{"formula": "W6AlSiC4", "sg": "P-6m2", "xc": "PBEsol", "length of lattice vector a [angstrom]": 3.063, "lattice parameter c [angstrom]": 17.87, "density ρ [g/cm³]": 13.79, "mean nearest-neighbor separation [angstrom]": 2.218}
{"formula": "Co4V4Si7", "sg": "I4/mmm", "xc": "PBE", "length of lattice vector a [angstrom]": 12.20, "lattice parameter c [angstrom]": 4.871}
{"formula": "InCrO3", "sg": "Pna2_1", "case": "spins ferromagnetic", "xc": "PBE", "length of lattice vector a [angstrom]": 5.403, "unit-cell edge length b [angstrom]": 5.279, "lattice parameter c [angstrom]": 7.609, "density ρ [g/cm³]": 6.574, "mean nearest-neighbor separation [angstrom]": 2.025}
{"formula": "AlTaO4", "sg": "Cmmm", "case": "at 15 GPa", "xc": "PBEsol", "length of lattice vector a [angstrom]": 6.274, "unit-cell edge length b [angstrom]": 6.339, "lattice parameter c [angstrom]": 2.948, "density ρ [g/cm³]": 7.704, "mean nearest-neighbor separation [angstrom]": 1.891, "average Al-site bond length (6 nearest neighbors) [angstrom]": 1.890, "experimental value": "AlTaO4 (alumotantite, Pbcn) at ambient pressure: density = 7.47 g/cm³"}
{"formula": "Ge4S2SeTe", "sg": "Pm", "xc": "rev-vdW-DF2", "length of lattice vector a [angstrom]": 4.468, "unit-cell edge length b [angstrom]": 3.865, "lattice parameter c [angstrom]": 10.89, "density ρ [g/cm³]": 4.955, "mean nearest-neighbor separation [angstrom]": 2.532, "β angle of the conventional unit cell [°]": 90.05}
{"formula": "GaAlAsSb", "sg": "R3m", "xc": "PBEsol", "length of lattice vector a [angstrom]": 4.188, "lattice parameter c [angstrom]": 20.53, "density ρ [g/cm³]": 4.688, "mean nearest-neighbor separation [angstrom]": 2.516, "minimum distance from Ga to its nearest neighbors [angstrom]": 2.532, "longest Ga bond length in the first coordination shell [angstrom]": 2.644}
{"formula": "Ti3Nb2N5", "sg": "R-3m", "case": "-0.8% biaxial strain in the (10-10) plane", "xc": "PBEsol", "length of lattice vector a [angstrom]": 3.015, "lattice parameter c [angstrom]": 37.22, "density ρ [g/cm³]": 6.845, "mean nearest-neighbor separation [angstrom]": 2.118, "minimum distance from N to its nearest neighbors [angstrom]": 2.085, "longest N bond length in the first coordination shell [angstrom]": 2.188}
{"formula": "zinc-blende BeS", "sg": "F-43m", "xc": "PBEsol", "length of lattice vector a [angstrom]": 4.837, "density ρ [g/cm³]": 2.411, "mean nearest-neighbor separation [angstrom]": 2.094, "min. NN distance for Be [angstrom]": 2.094, "experimental value": "a = 4.865 Å (sphalerite, 298 K), density = 2.36 g/cm³ (cubic, 298 K)"}
{"formula": "Mg5Zn2O7", "sg": "I4/mmm", "case": "-2.4% uniaxial strain along [001]", "xc": "PBE", "length of lattice vector a [angstrom]": 3.048, "lattice parameter c [angstrom]": 29.18, "density ρ [g/cm³]": 4.463, "mean nearest-neighbor separation [angstrom]": 2.077, "minimum distance from Mg to its nearest neighbors [angstrom]": 2.059, "longest Mg bond length in the first coordination shell [angstrom]": 2.156}
{"formula": "ordered In0.5Ga0.5N", "sg": "Pmmn", "xc": "PBEsol", "length of lattice vector a [angstrom]": 3.475, "unit-cell edge length b [angstrom]": 4.826, "lattice parameter c [angstrom]": 6.152, "density ρ [g/cm³]": 6.843, "mean nearest-neighbor separation [angstrom]": 1.980}
{"formula": "SrFe2PbO6", "sg": "P4/mmm", "case": "at 8 GPa", "xc": "LDA", "length of lattice vector a [angstrom]": 3.711, "lattice parameter c [angstrom]": 7.426, "density ρ [g/cm³]": 8.158, "mean nearest-neighbor separation [angstrom]": 2.005, "minimum distance from Sr to its nearest neighbors [angstrom]": 2.611, "longest Sr bond length in the first coordination shell [angstrom]": 2.624}
{"formula": "BaSnHf2O6", "sg": "Pmm2", "xc": "PBE", "length of lattice vector a [angstrom]": 4.176, "unit-cell edge length b [angstrom]": 8.349, "lattice parameter c [angstrom]": 4.201, "density ρ [g/cm³]": 8.039, "mean nearest-neighbor separation [angstrom]": 2.172}